When Ac2O3 (space group P-3m1) is calculated with DFT-r2SCAN, the bulk over shear modulus is 2.69, the longitudinal sound speed is 4.21 km/s, the transverse sound speed is 2.10 km/s, the mean sound speed is 2.35 km/s, the Debye temperature is 266 K and the minimum lattice thermal conductivity is 0.67 W/(m K).